DFT results

Compound  Space group  Case  Method  Calculated band gap [eV]
Pd₇Cu₅  C2/m  (100) facet, 3.6 Å thick film  DFT (r2SCAN)  0.00